Computed values

Formula	Symmetry	Theory	Result
Zr2CuAl4	Cmcm	DFT (r2SCAN)	absorptive part of the interband relative permittivity at 0.5 eV 64; absorptive part of the interband relative permittivity at 0.75 eV 41; absorptive part of the interband relative permittivity at 1 eV 30; absorptive part of the interband relative permittivity at 1.25 eV 26; absorptive part of the interband relative permittivity at 1.5 eV 25; absorptive part of the interband relative permittivity at 2 eV 22
Y₃RhGa₅	P6̄2m	DFT (r2SCAN)	absorptive part of the interband relative permittivity at 3 eV 17; absorptive part of the interband relative permittivity at 5 eV 9.3
Ti₂Pd₈Ge	Immm	DFT (r2SCAN)	absorptive part of the interband relative permittivity at 0.5 eV 41; absorptive part of the interband relative permittivity at 0.75 eV 34; absorptive part of the interband relative permittivity at 1 eV 37; absorptive part of the interband relative permittivity at 1.25 eV 31; absorptive part of the interband relative permittivity at 1.5 eV 37; absorptive part of the interband relative permittivity at 2 eV 31
CaCuZnGa₂	I4̄m2	DFT (r2SCAN)	absorptive part of the interband relative permittivity at 3 eV 10; absorptive part of the interband relative permittivity at 5 eV 6.6